First-principles data

With DFT-r2SCAN, we obtain for Al2Ge9 [Pmma] a theoretical density of 4.88 g/cc, an energy above the convex hull of competing phases of 77 meV atom⁻¹, a cohesive energy per atom of 3.75 eV per atom and a density of states at the Fermi level of 0.16 per eV per atom.
Calculations on TlAgZn14S16 [P-4m2] with r2SCANh yield a volume of 20.3 Å³/atom.
Calculations on the (130) surface of orthorhombic SiS2 [Ibam] with r2SCAN+rVV10 yield a γ_surf of 0.13 J/m².
Calculations on MoFe6Sn4 [I4/mmm] with DFT-r2SCAN yield a theoretical density of 7.77 g/cc, an energy above the convex hull of competing phases of 211 meV atom⁻¹, a cohesive energy per atom of 4.03 eV per atom and a density of states at the Fermi level of 0.47 per eV per atom.
With DFT (LDA), we obtain for rock-salt MgSe [Fm-3m] a shear modulus of 47 GPa and a Young's modulus of 115 GPa.
With r2SCAN+rVV10, we obtain for Ba7Ti8O24 [Pm-3m] (remark: the magnetic order is undecided) a largest atomic magnetic moment of 0.10 Bohr magnetons, a net magnetization of 0.05 T, an absolute DOS spin polarization at E_F of 79 % and an energy gain of the FM state over the most stable alternative spin configuration of 1.5 meV per magnetic atom.
Calculations on B4As3P [Pmn21] with r2SCAN+rVV10 yield a shear modulus of 148 GPa and a Young's modulus of 334 GPa.
Calculations on the (100) facet of Nb5Se2S2 [P42/n] with DFT-r2SCAN yield a γ_surf of 0.81 J/m².
With DFT-r2SCAN, we obtain for Hf2In2N [R-3m] an E_f of -0.84 eV per atom.
With DFT-r2SCAN, we obtain for the (100) facet of ordered Ta1.5Nb0.5Ni [Fmm2] (no spin) a γ_surf of 2.87 J/m².
With HSE06 with spin-orbit coupling where it matters, at 300 K, we obtain for Ba3PO2N2H [Pnma] (carriers: holes) a valence-band DOS effective mass m_d* from HSE06 of 3.91 m_e.
Calculations on ordered BeSiSb0.5As1.5 [C2] with HSE06 with spin-orbit coupling yield an offset of the lowest direct bandgap above the fundamental bandgap (HSE06 hybrid functional with spin–orbit interaction) of 0.00 eV and a HSE06 band gap reduction due to spin-orbit coupling of 0.11 eV.
With r2SCAN+rVV10, we obtain for Hg3Te2Se [P42/mmc] an E_f of -0.04 eV per atom.
With HSEsol, we obtain for Li2CdGeO4 [P21] a calculated minimum vertical gap between the valence and conduction bands of 4.08 eV, a theoretical density of 4.70 g/cc and an energy above the convex hull of competing phases of 31 meV atom⁻¹.
Calculations on the (10-3) facet of Mg2Zr3N5 [C2/m] with the study of adsorption in HSE06 (starting from r2SCAN's structures) yield an O adsorption energy (HSE06) of -0.78 eV.
With DFT-r2SCAN, we obtain for BaSc3Os2Ge [P4/nmm] an incompressibility of 65 GPa.
With DFT-r2SCAN, we obtain for Li4SrO [P4/nmm] an incompressibility of 24 GPa.
With DFT-r2SCAN, we obtain for CoZn2Ga [Cmmm] a theoretical density of 6.95 g/cc, a cohesive energy per atom of 2.60 eV per atom and a density of states at the Fermi level of 0.367 per eV per atom.
With DFT-r2SCAN, we obtain for the (0001) facet of NiHf(BO3)2 [R-3] a valence band maximum below the vacuum level of 5.73 eV.
With r2SCAN+rVV10, we obtain for ThCdAs2 [P3m1] an incompressibility of 68 GPa.
With r2SCAN+rVV10, we obtain for the neutral Cl vacancy (V_Cl) in TlSr2Cl5 [P21/c] (Cl-rich) a formation energy of 4.39 eV.
Calculations on PbCoMnF6 [P312] with DFT-HSE06 yield a volume of 15.3 Å³/atom.
Calculations on RbLi6(BO3)2F [Pnma] with DFT-r2SCAN yield a calculated minimum vertical gap between the valence and conduction bands of 5.25 eV.
With DFT-r2SCAN, we obtain for Zr21S8 [I4/m] an incompressibility of 126 GPa.